Calculated properties

According to rev-vdW-DF2, Ir(MeCp)(chd) adsorbed on Ir(100) (chd: 1,3-cyclohexadiene) (remark: an adsorbate's ring lies on the surface, and has nearly left its metal) has a d$_{min}$(Ir_ads-Ir_surf) of 2.65 Å, a shortest C–Ir bond length between adsorbate and surface of 2.10 Å, a longest carbon-carbon bond length in the adsorbate of 1.54 Å and a maximum Ir–C bond distance in the adsorbate of 2.24 Å. At the hybrid DFT (HSE06) level, F$_{O}$ in theta-Al$_2$O$_3$ (oxygen site having 3 aluminum neighbours, mean distance 1.79 Å, excess of spin-up over spin-down worth 0 μB at charge +1 and 1 μB at charge 0, charge +1 relaxed to a metastable form) (remark: one charge is never the lowest (negative U); such barriers missed their lab check, and real ones can be far lower) shows a classical barrier to hole trapping by the defect in charge state 0, from configuration-coordinate curves of 1.52 eV. At the r2SCAN ΔSCF on r2SCAN+rVV10 geometries level, a C atom (bonded to 2 H, O and C; one of 3 alike) of intact adsorbed (3-aminopropyl)triethoxysilane on uncovered (0001) face of ruthenium (coverage = 0.63/nm2) (remark: its lab check passed, but had no case like this) shows a BE(C 1s) relative to the Fermi edge with single-line experimental calibration of 286.65 eV. According to transition-state theory on rev-vdW-DF2 with r2SCAN+rVV10's prefactor, a single Al adatom on the bare anatase TiO$_2$(101) surface (remark: the same calculation in r2SCAN+rVV10 missed its lab check on barriers; the adatom is metastable, as it's lower once it enters or rearranges the surface; it lies within the top layers, so is no ordinary adatom) has a hop frequency per pathway in the second easiest direction at 25 °C of 2.6e-20 s⁻¹, a hop frequency per pathway in the second easiest direction at 100 °C of 1.3e-13 s⁻¹, a hop frequency per pathway in the second easiest direction at 250 °C of 6e-06 s⁻¹ and a hop frequency per pathway in the second easiest direction at 400 °C of 0.11 s⁻¹. According to G0W0@ωB97X-D3(BJ)//ωB97X-D3(BJ), gaseous V(NCO)4 (name: tetrakis(isocyanato)vanadium) (remark: not checked against measurements) has a binding energy of the occupied level numbered 1 from the HOMO, degenerate sets counted once of 9.4 eV, a binding energy of the occupied level numbered 2 from the HOMO, degenerate sets counted once of 11.2 eV, a binding energy of the occupied level numbered 3 from the HOMO, degenerate sets counted once of 12.1 eV, a binding energy of the occupied level numbered 4 from the HOMO, degenerate sets counted once of 12.3 eV, a binding energy of the occupied level numbered 5 from the HOMO, degenerate sets counted once of 12.6 eV and a binding energy of the occupied level numbered 6 from the HOMO, degenerate sets counted once of 13.0 eV. According to harmonic transition-state theory on rev-vdW-DF2, the reaction AlH2(Cp)* → AlH2* + (Cp)* on Al-terminated Ni2Al3(10-11) (remark: this method missed its lab check on barriers; an adsorbate's ring lies on the surface, and has nearly left its metal; an earlier saddle may be higher; no saddle was found on the path) has a log10(k$_f$/s⁻¹) at 200 °C of 12.2, a log10(k$_f$/s⁻¹) at 300 °C of 12.7 and a log10(k$_f$/s⁻¹) at 400 °C of 13.1. At the binary-encounter-Bethe (BEB) theory on Hartree-Fock orbitals with an ωB97M-V threshold level, gaseous GaCp (name: (cyclopentadienyl)gallium) (remark: this method missed its lab check) shows a maximum total ionisation cross section by electron impact of 14.2 Å². At the DFT (r2SCAN) level, the Mn_Cu-H_i pair in tetragonal Al$_2$Cu (No. 140) (θ-phase, 96 lattice sites per supercell, pair distance 1.60 Å, sharing 3 host neighbours, H sitting next to 3 Al atoms) (remark: not checked against measurements; the functionals find different magnetic states; may not be converged with the k-mesh) shows a binding energy (positive for attraction) of -0.007 eV. According to r2SCAN on HSE06 geometries, B on Mg's site next to Ti on Mg's site in MgO (Fm-3m) (charge -1, spin 1, about Cs symmetry, nucleus: Ti with 6 O at 2.08 to 2.28 Å and 1 B at 2.17 Å, part of the defect and with the most spin) (remark: transition-metal guests' couplings missed their lab check; much of the isotropic part may be the PAW potential's error; the orbital term is left out, and may be large; in a test radical the isotropic part was over 25% off the all-electron value) has an isotropic HFCC of titanium-47 of 13.5 MHz. At the DFT (r2SCAN) level, an In atom (bonded to 5 O; 2.22 Å from the defect) at an O vacancy (charge +2; the missing O was bonded to 2 In and 1 Zn; nearest metals Zn at 1.9 Å, In at 2.2 Å, In at 2.3 Å, In at 3.2 Å and In at 3.5 Å) in amorphous multicomponent oxide with In, Ga and Zn cations in a mole ratio of 10:1:1 (remark: not checked against measurements; a learned potential made the glass; without the cell's charged background, about 0.2 eV higher per unit of positive charge; with the core hole its sign may differ) shows an In 1s BE shift (initial state only) vs. mean In BE of the defect-free film of 0.64 eV and a ΔE$_B$(In 1s, initial state) with respect to the same site in the defect-free cell of 0.47 eV. According to G0W0@ωB97X-D3(BJ)//ωB97X-D3(BJ), gaseous Ir(C2H4) (name: (ethylene)iridium) (remark: not checked against measurements) has a binding energy of the occupied level numbered 13 from the HOMO, degenerate sets counted once of 19.6 eV and a binding energy of the occupied level numbered 14 from the HOMO, degenerate sets counted once of 24.2 eV. According to r2SCAN+rVV10, the band of the twist of SiH2 bonded to C and Ge (mixed with the rock of CH3 bonded to Si; one mode per cell) at the reacting site after the step SiH3CH3(g) → SiH2CH3* + H* (at two bonded surface atoms (bare Ge and bare Ge)) on Si(110) covered with hydrogen except at the reacting site (1.3 nm² per periodic cell) (remark: not checked against measurements; the product may have lower forms) has an infrared band strength per cell for out-of-plane polarisation of 0.5 km/mol. According to r2SCAN+rVV10, Hf$_{0.5}$Zr$_{0.5}$O$_2$ in the polar orthorhombic Pca2_1 structure with Gd replacing 6.25% and Ge replacing 3.12% of the cations, charge-balanced by vacancies on 1.56% of the O sites (zero external stress, random alloy modelled by one Zr$_{15}$Hf$_{14}$Gd$_2$GeO$_{63}$ SQS) has an average anion off-centring along the polar direction, relative to the fluorite sites of 0.250 Å. According to hybrid DFT (HSE06), As on Al's site near the interface of Al2O3 on cation-terminated In0.5Ga0.5As(001) (3.2 Å into the amorphous Al2O3 from interface 1, the upper cation-terminated (001) face of In0.5Ga0.5As against Al2O3, at a site bonded to 4 O) (remark: one site in one model; this method missed its lab check) has an isotropic part of the 17O hyperfine tensor at the atom with the largest spin, charge state +1 of -182.7 MHz. At the rev-vdW-DF2 level, an ordered monolayer of the thiol C11H25NS (R-SH → RS* + H*, R = 11-aminoundecyl, H* on a surface anion) on unmodified GaN (10$\bar{1}$0) surface (4.06 molecules/nm², 2 per cell) (remark: this kind of calculation missed its lab check; such changes were mostly too negative) shows a coating-induced vacuum level shift without band bending of -1.03 eV. According to harmonic transition-state theory on r2SCAN+rVV10//rev-vdW-DF2, the reaction CO* → C* + O* on Ni-terminated δ-Ni2Si(100) (axes b < a < c) precovered with 5.7 CO per nm² (slab cell with a surface area of 1.05 nm²) (remark: the same calculation in rev-vdW-DF2 missed its lab check on clean surfaces' barriers) has a log10(k$_f$/s⁻¹) at 200 °C of -9.4, a log10(k$_f$/s⁻¹) at 300 °C of -5.8, a log10(k$_f$/s⁻¹) at 400 °C of -3.2, a log10(k$_{rev}$/s⁻¹) at 300 °C, per site at unit coverages of 6.5 and a log10 of the probability of reaction per impinging gas molecule at 300 °C, provided the layer does not block it of -7.8.